Computed values

Within r2SCAN+rVV10, a single W atom on unsupported pristine monolayer hexagonal BN at 4% equibiaxial tensile strain (remark: not checked against measurements; assumes that the spin changes freely) is found to have a cross-layer diffusion barrier starting at the landing site of 3.20 eV. Sc(cyclo[CCHCHCHCH])CpCl adsorbed on Al/Sc-terminated Al3Sc(111) was studied in RPBE//rev-vdW-DF2 (remark: the same calculation in rev-vdW-DF2 missed its lab check), where its E_f (vs. Sc(s), CH4(g), HCl(g), H2(g)) equals 9.10 eV. Within rev-vdW-DF2 with spin-orbit coupling, an untwisted (0°) GaSe bilayer with AbbA BccB interlayer registry (sites lettered from the bottom, anions in capitals, doped by two symmetric gates, carriers at 300 K, atoms held fixed) (remark: not checked against measurements; rough if the carriers fill a light pocket) is found to have an E_F relative to the VBM (p_s = 3×10¹³ cm⁻²) of 17 meV, an E_F relative to the VBM (p_s = 1×10¹³ cm⁻²) of 51 meV, an E_F relative to the VBM (p_s = 0.3×10¹³ cm⁻²) of 84 meV, a Fermi-level offset E_F − E_c at an n-type sheet carrier concentration of 0.3×10¹³ cm⁻² of 69 meV, a Fermi-level offset E_F − E_c at an n-type sheet carrier concentration of 1×10¹³ cm⁻² of 158 meV and a Fermi-level offset E_F − E_c at an n-type sheet carrier concentration of 3×10¹³ cm⁻² of 297 meV. A surface O atom (bonded to Ga, and to Si of the adsorbate; 0.2 Å below the adsorbate-free surface's top heavy atom) beside reacted SiCl4 (split into Cl3Si (on O and Zn) and Cl (on Ga)) on bare amorphous InGaZnO4 (coverage 0.86 per nm²) was studied in HSE06 ΔSCF on r2SCAN+rVV10 geometries (remark: its lab check passed, but had no case like this; one small patch, and a learned potential made the glass; other products may be lower), where its BE(O 1s) relative to E_vac of the surface prior to adsorption (single-line experimental calibration) equals 537.40 eV and its ΔE_B(O 1s) relative to the substrate line equals 1.35 eV. Within r2SCAN+rVV10, the etch step (*O)3SiF + PF5(g) → (*O)2SiF2 + *OPF4 (PF5 breaking the Si-O back bond) on α-cristobalite SiO2(101) with 4.9 single silanols per nm² (1.63 nm² cell) (remark: so low a frequency is only rough) is found to have a lower bound for the imaginary wavenumber at the transition state of 34 cm-1. Within HSE06, aluminum on the gallium site with added hydrogen near the interface of a-Al2O3 on a-InGa3Zn2O8 (2.1 Å into the amorphous InGa3Zn2O8 from interface 1) (remark: one site in one model; not checked against measurements) is found to have an energy required to remove the H atom to a free atom, with the Fermi level at the VBM of amorphous InGa3Zn2O8 of 5.57 eV, an energy gain on capture of a free H atom (positive if bound), Fermi level at the centre of the a-InGa3Zn2O8 gap of 4.14 eV and a binding energy of H relative to a free H atom (positive if bound), Fermi level at the CBM of amorphous InGa3Zn2O8 of 2.71 eV. A Si atom (bonded to 2 H, and to 2 Si of the surface) of intact adsorbed SiH2 on bare Si(100), with buckled dimers (p(2×2)) (coverage 0.85 per nm²) was studied in r2SCAN ΔSCF on r2SCAN+rVV10 geometries (remark: not checked against measurements), where its ΔBE(Si 2p3/2) vs. gas-phase SiH2 (reference Si bonded to 2 H) equals -3.50 eV, its initial-state component of the Si 2p3/2 binding energy shift with respect to Si coordinated by 2 H atoms in gaseous SiH2 equals 0.16 eV and its Si 2p3/2 final-state shift (screening part only) vs. Si bonded to 2 H in SiH2(g) equals -3.66 eV. Within DD-PBE0, H_i in a-In-Ga-O (In:Ga = 1:5) (180-atom sample no. 4, Fermi level at the conduction band minimum, against ½H2) (remark: a learned potential made the glass; the activation energy is too high, to judge by measurements) is found to have a sum of the lowest formation energy and the long-range migration barrier, charge +1 of 1.39 eV. the reaction MoO2(acac)2* → MoO(acac)2* + O* on Mo(110) precovered with 3.4 C2H5 per nm² (1.75 nm² cell, acac: acetylacetonate) was studied in optB88-vdW//rev-vdW-DF2 (remark: the same calculation in rev-vdW-DF2 missed its lab check on clean surfaces' barriers), where its transition-state energy relative to the adsorbed reactant equals 0.66 eV and its transition-state energy relative to the gas-phase reactant equals -4.53 eV. Within RPBE on rev-vdW-DF2 geometries, single Cr atom on S-deficient freestanding monolayer 1H-NbS2, one S atom removed from the top surface (remark: not checked against measurements; assumes that the spin changes freely) is found to have a penetration barrier from above, relative to the landing site of 1.96 eV and a permeation barrier through the sheet from the lower side, relative to the adsorption site where the atom lands of 1.95 eV. Within ωB97M-V/SMD//B3LYP-D4, the wet-etch step in which aqueous OH⁻ cleaves the Ge-H bond of the Ge cluster model Ge(GeH3)3-H (3 further explicit waters, etchant at 1 mol/L, direct path with no adduct) (remark: this method missed its lab check; rough, as its top isn't a saddle; ωB97M-V's barriers for Ge and SiGe are far above those from measured etch rates) is found to have a ΔE‡_elec(gas) contribution to ΔG‡ (25 °C) of 71.5 kJ/mol, a solvation part of ΔG_act (continuum model, T = 25 °C) of 2.9 kJ/mol, a zero-point correction to the Gibbs free energy barrier at 25 °C of -0.4 kJ/mol, a thermal enthalpy part of the Gibbs energy barrier at 25 °C of 0.6 kJ/mol and an entropy term (-TΔS) of the free energy barrier at 25 °C of 53.6 kJ/mol. Within rev-vdW-DF2, the reaction SiH3N(CH3)2* → N(CH3)2* + SiH3* on Si-terminated NbSi2(10-12) (remark: not checked against measurements) is found to have a Δ_rE for separately adsorbed species of -0.28 eV. Within r2SCAN+rVV10, the coincidence interface of Rh(111) with β-Si3N4(0001) (matched at 25:3 surface cells, rotated by 30°, Si3N4 strained by 2% and 2%) (remark: the same calculation in r2SCAN missed its lab check; an idealized interface) is found to have a work of adhesion of 3.03 J/m2. Within HSE06 on r2SCAN+rVV10 geometries, polar orthorhombic (Pca21) ZrO2 with Sc on 6.25% of the cation sites and compensating vacancies on 1.56% of the O sites ((111) film at +3% biaxial strain, one quasi-random Zr30Sc2O63 cell, lowest unconstrained path found for polarization reversal in 32 formula units) (remark: the polar phase is strongly distorted) is found to have a calculated E_g (at the transition state) of 5.19 eV. The coherent twin boundary on (111) in GaAs (F-43m) (a rotation twin, with 2×10²⁰ free electrons per cm³) was studied in LDA on r2SCAN geometries (remark: not checked against measurements), where its planar fault energy equals 24.3 mJ/m². the CH3CHCHC(a) → CH2CHCHC(a) + H(a) step on the C49-TiSi2(021) slab terminated by Si (bulk cell with a < c < b) was studied in harmonic transition-state theory on r2SCAN+rVV10//rev-vdW-DF2 (remark: the same calculation in rev-vdW-DF2 missed its lab check on barriers), where its log10 k_f(200 °C) in s⁻¹ equals -1.1, its log10 k_f(300 °C) in s⁻¹ equals 1.4, its log10 k_f(400 °C) in s⁻¹ equals 3.2 and its base-10 logarithm of the per-site reverse rate constant in s⁻¹ at 300 °C and unit coverages equals 0.5. Within LDA, Ti-site-substituted SrTiO3 in the perovskite structure (1 Hf per 4 f.u.) ((110) film at +2% biaxial strain, space group P1, pseudocubic axes a ≤ b, single domain at 0 K and fixed strain) (remark: the same calculation in r2SCAN+rVV10 missed its lab check; for one orientation of the dopants; seems to include a switch that may be irreversible; the cell is polar, so this may be a frozen ferroelectric's response; r2SCAN+rVV10 missed a lab check of how strain shifts anatase's soft mode; omits the quantum motion that keeps real SrTiO3 non-polar) is found to have an out-of-plane polarization change ΔP_⊥ under a field of 1 MV/cm applied in the softer sense of 15.31 μC cm⁻² and an energy stored per unit volume at a through-thickness field of 1 MV/cm of the softer polarity of 8.23 J/cm³. The reaction [C5H9O2]* + Ru(tmm)(CO)3 → [C5H9O2]Ru(tmm)(CO)2* + CO (Ru(tmm)(CO)3 = tricarbonyl(trimethylenemethane)ruthenium) at a full inhibitor layer of pivalic acid (bound by tBuCOOH + NH2* → C5H9O2* + NH3; 3.4 per nm²), less one molecule per cell, on a-Si3N4 with 4.3 NH2/nm² and 4.3 NH/nm² (1.16 nm² cell, gas at 10 Pa) was studied in transition-state theory on rev-vdW-DF2//r2SCAN+rVV10 (remark: not checked against measurements; its edge-sharing tetrahedra may be unusually reactive; one patch of a glass that a learned potential made; the slab has a lower form; with estimated vibrations), where its activation energy of the reaction from the adsorbed state, from the local Arrhenius slope at 250 °C equals 1.89 eV, its log10 of the surface reaction rate constant relative to the adsorbed state, k in s⁻¹, T = 250 °C equals -4.8, its decadic logarithm of the reverse reaction rate constant, k in s⁻¹, at 250 °C equals 9.9 and its log10 of the reaction probability at 250 °C equals -17.3. gaseous PtHMe3⁺ (doublet, cation of: hydridotrimethylplatinum) was studied in ωB97X-D3(BJ), where its Hirshfeld charge on Pt equals 0.62 e, its Hirshfeld charge on the terminal H atom bonded to the central Pt equals 0.07 e, its minimum Hirshfeld partial charge on any one CH3 ligand equals 0.10 e, its max. Hirshfeld charge on one Me ligand equals 0.12 e, its Hirshfeld atomic spin population of platinum equals 0.30 and its Hirshfeld spin population ρ_spin of the single-atom H substituent on the central Pt equals 0.00. Within r2SCAN+rVV10, the etch step (*Ge)GeF3 + HF(g) → *GeH + GeF4(g) (HF breaking the last Ge-Ge back bond; once the site has reacted with 2 F2) on F-Ge(100) surface (2×1, 1 F on each dimer atom) (1.28 nm² cell) (remark: not checked against measurements; may include the relief of strain in an etched pit; the by-product is still bonded) is found to have a reaction energy ΔE_r (free reactants to adsorbed products, desorption excluded) of 0.16 eV and a desorption energy E_des of the volatile product of 0.31 eV. the gas-phase dissociative electron attachment e⁻ + SiF2(OSiMe3) → SiF(OSiMe3) + F⁻ was studied in PBE0-D3(BJ)//ωB97X-D3(BJ) (remark: not checked against measurements), where its 0 K thermochemical limit for the reaction equals 1.37 eV. Within LDA, polar orthorhombic (Pca21) Hf0.5Zr0.5O2 with Ba on 3.12% of the cation sites and compensating vacancies on 1.56% of the O sites ((111) film at +2% biaxial strain, one quasi-random Zr16Hf15BaO63 cell) (remark: not checked against measurements) is found to have a mean static k value at fixed strain of 25.2, a through-thickness static dielectric constant at fixed strain of 23.7, a ⟨ε_∞⟩ of 5.30, a clamped static relative permittivity along a (long axis) of 22.0, a κ along b (static, fixed strain) of 27.0 and an ε_c at fixed strain (static, polar axis) of 26.7. Within HSE06-D3(BJ)//r2SCAN+rVV10, the reaction SiH4(g) + H* → SiH3* + H2(g) (exchange with a surface group; the molecule's H atom bonds to the surface group's H atom, and the rest of the molecule stays on the surface) at a surface N adatom on H-covered AlN(0001)-2×2 with N adatoms (1.00 nm² cell) (remark: not checked against measurements; the product isn't quite the equation's) is found to have an E(adsorbed products) − E(separated reactants), before desorption of 2.22 eV. a slab model of the antipolar orthorhombic Pbca ZrO2 (011) surface (free-standing, 5 cation layers) (indexed on a 10.1 × 5.3 × 5.1 Å cell, bare) was studied in r2SCAN on r2SCAN+rVV10 geometries (remark: not checked against measurements), where its specific surface energy (mean of both faces) equals 1.69 J/m2, its excess energy over the monoclinic bulk crystal (space group P21/c) equals 817.1 meV per cation, its parent-crystal ΔE vs. bulk monoclinic (P21/c) equals 39.8 meV per cation and its absolute electrostatic potential energy difference between the vacuum regions on either side of the slab equals 0.01 eV. the aqueous equilibrium HCO3⁻ ⇌ CO3²⁻ + H⁺ (ligand, in any protonation state: carbonate) was studied in DLPNO-CCSD(T)/CBS//B3LYP-D4 plus ωB97M-V/SMD solvation with no outer waters and a literature proton hydration energy (remark: the same calculation in ωB97M-V/SMD missed its lab check; the method's mean absolute error on like measurements is 3.2 log units), where its pK_a at 25 °C equals 20.7. Within PBE0-D3(BJ) on r2SCAN+rVV10 geometries, the reaction Si-C + NH3 → Si-NH2 + H-C of one molecule with one Si-C bond in a-SiOCN containing 11 at.% H (Si40O40N18C10H14 cell) (at one 1.89 Å bond picked for a low transition state, with the attacked Si bonded to 2 O, 1 N and 1 C, and the leaving C to 2 H and 2 Si at angles of 101°, 111° and 118° to the bond) (remark: barely checked against measurements; the glass is a bond-switching model; probably about 0.2 eV too low, to judge by coupled cluster on molecules) is found to have an energy of the activated complex relative to the free gas and the bare glass of 1.05 eV and a transition-state energy above the molecule's lowest state beside the bond of 1.24 eV. A C atom (bonded to 3 C and Ru; C-C 1.43 to 1.49 Å, C-Ru 2.21 Å) of intact adsorbed Ru(EtCp)2 on pristine Rh(111) (coverage 1.01 per nm²) was studied in RPBE ΔSCF on r2SCAN+rVV10 geometries (remark: its lab check passed, but had no case like this; partly dissociated, with a bond stretched by over 18%), where its C 1s core-electron binding energy (CEBE) from E_F on a scale anchored to one measured line equals 284.66 eV. An O atom (bonded to 3 In and 1 Ga at 1.81 to 2.55 Å) in a-In-Ga-O (cation ratio In:Ga = 3:1) (defect-free, quenched sample 1) was studied in r2SCAN with semicore states (remark: such values missed their lab check; a learned potential made the glass), where its ¹⁷O NMR quadrupolar coupling parameter C_Q equals 4.03 MHz. Within GGA-PBEsol, Ta at the coincidence interface of Mo(110) with Ta-terminated WC-type TaN(0001) (one solute atom per 1.05 nm², matched at 15:14 surface cells, rotated by 0.4°, TaN strained by 1.4% and -0.7%) (remark: not checked against measurements; an idealized interface, with no sites tried inside the TaN) is found to have an E_seg at the most favorable segregation site, relative to a substitutional site in bulk Mo (negative if bound) of 0.05 eV. an isolated Nb⁰–Ag⁰ atom pair (lowest electronic state found, relative to the separate atoms) was studied in scalar-relativistic LDA (remark: not checked against measurements), where its E_int at R = 1.3 Å equals 50.55 eV, its E_int at R = 1.4 Å equals 32.08 eV, its E_int at R = 1.5 Å equals 20.09 eV, its E_int at R = 1.6 Å equals 12.29 eV, its E_int at R = 1.8 Å equals 3.807 eV and its E_int at R = 2 Å equals 0.090 eV. MoCl5 adsorbed on a full inhibitor layer of 3-hexyne (bound by hexyne → C6H9* + ½ H2; 3.2 per nm²) on bare Ru(0001) surface (1.57 nm² cell) was studied in transition-state theory on r2SCAN+rVV10 (remark: not checked against measurements; each molecule is taken to wait as the bound ion; the adsorbed precursor is ionized, so this holds only at about one per cell; with estimated vibrations), where its Arrhenius activation energy of molecular desorption at 400 °C equals 1.52 eV, its log10 of the pre-exponential for desorption of the adsorbed molecule without reaction, in s⁻¹, at 400 °C equals 16.8, its log10 of the first-order rate constant for molecular desorption in s⁻¹ at 250 °C equals 2.2, its log10 of the first-order rate constant for molecular desorption in s⁻¹ at 400 °C equals 5.5 and its log10 of the first-order rate constant for molecular desorption in s⁻¹ at 550 °C equals 7.5. Within optB88-vdW//rev-vdW-DF2, the surface reaction Mo((CH3)3CNH2)(NH2)(ads) → Mo(NH2)(ads) + (CH3)3CNH2(ads) on Mo/N-terminated β-Mo2N(001) (remark: the same calculation in rev-vdW-DF2 missed its lab check; an earlier saddle may be higher) is found to have a transition-state energy relative to the adsorbed reactant of 0.94 eV.